First-principles data

compound	case	method	remark	quadrupole coupling C_Q of ⁷¹Ga [MHz]	field-gradient asymmetry η
a-InGaZnO4 (cooling rate 270 K/ps)	Ga atom (bonded to 5 O; 3.38 Å from the defect) at interstitial H (charge -1; as H on metal; nearest metals Ga at 1.7 Å, In at 2.0 Å, In at 2.7 Å, Ga at 3.1 Å and Ga at 3.1 Å)	r²SCAN	such values missed their lab check; a learned potential made the glass; usually not the lowest form at this charge	16.5	0.88